Al$_3$MoNb$_{12}$ (space group Pmmm), gallium on the aluminum site (site 1 of 2), 1 of 6 replaced by optB88-vdW => D(E) averaged from about 0.4 eV below to about 0.4 eV above E$_F$ 1.004 states/eV per atom
Ni$_3$Ta, slab model of the (0001) surface, ca. 13 Å thick, outermost nickel exchanged for copper by BEEF-vdW => theoretical band-gap energy 0.00 eV
full-Heusler AlCo$_2$Mn, (110) face, slab thickness = 8.0 Å by BEEF-vdW => magnetic moment 1.09 μB per atom
Pt$_3$V (space group Pm$\bar{3}$m), manganese on the platinum site, 1 of 24 replaced by DFT (r2SCAN) (remark: doubtful: the run may have ended in a false, metastable or unconverged electronic or spin state) => ΔE$_{sub}$ -0.06 eV
ordered ZnTe$_{0.25}$S$_{0.25}$Se$_{0.5}$ (space group Pm) by DFT (PBEsol) => average distance from S to its 4 nearest neighbors 2.373 Å, average distance from Te to its 4 nearest neighbors 2.575 Å
Ga$_3$Rh$_4$SnSr$_2$ (space group P$\bar{4}$m2), neutral tin on the gallium site (4-fold site), 30-atom cell, chemical potentials of the pure elements by PET-OMAD-S (machine-learned potential) => E$_{form}$ 0.01 eV
La$_6$PtSe$_5$ (space group C2/m) by OFR2 => D(E) averaged from about 0.4 eV below to about 0.4 eV above E$_F$ 0.629 states/eV per atom
GeIn$_4$La$_3$ (space group I4/mcm), neutral indium on the lanthanum site (10-fold site), 32-atom cell, chemical potentials of the pure elements by DFT (PBEsol) => E$_{form}$ 2.47 eV
Ru5Ge (space group P2/m) by DFT (r2SCAN) => D(E) averaged from about 0.4 eV below to about 0.4 eV above E$_F$ 1.027 states/eV per atom
PtS$_6$Sn$_2$ (space group C2/m), 2D form, 2 layers thick by r2SCAN+rVV10 => direction-averaged hole mass m$_h$ (harmonic mean) 0.505 m₀
AlAuNiZr (space group P$\bar{6}$m2), palladium on the nickel site, 1 of 8 replaced by TM (remark: doubtful: it includes the strain energy of another functional's geometry) => ΔE$_{sub}$ -0.41 eV
MoN$_4$Nb$_2$Zr (space group P3m1) by hybrid DFT (HSE06) => D(E) averaged from about 0.2 eV below to about 0.2 eV above E$_F$ 0.329 states/eV per atom
CoCu (space group R$\bar{3}$m), (10$\bar{1}$1) face, slab thickness = 8.5 Å by MEAM (force field) => surface energy 1.72 J m⁻²
Ag$_2$BaZn$_2$ (space group I4/mmm), gallium on the zinc site, 1 of 10 replaced by DFT (PBEsol) => D(E) averaged from about 0.4 eV below to about 0.4 eV above E$_F$ 0.509 states/eV per atom
CY$_2$, slab model of the (10$\bar{1}$1) surface, ca. 9 Å thick, outermost yttrium exchanged for lutetium by DFT (r2SCAN) => D(E) averaged from about 0.2 eV below to about 0.2 eV above E$_F$ 0.919 states/eV per atom
Al$_3$CoCu (space group R3m), lead on the aluminum site (next to 3 Co), 1 of 21 replaced by DFT (r2SCAN) => D(E) averaged from about 0.4 eV below to about 0.4 eV above E$_F$ 0.434 states/eV per atom, spin polarization ratio near the Fermi energy -27.42 %, total spin magnetic moment of the cell 10.16 μB, highest spin magnetic moment among all atomic sites 1.707 μB